DFT results

Zr₂Sc₂N₃, (001) thin film, with a thickness of about 11 Å, orientation given in the ordered crystal's own axes | mBEEF | density of states within about 0.2 eV of the Fermi level: 0.515 states/eV per atom